First-principles data

- La5RuTe4 (space group I4/m): PBEsol computed band gap Eg 0.00 eV
- Cs2Mg2Zn6AsP5 (space group Fmm2): HSE06 computed band gap Eg 1.33 eV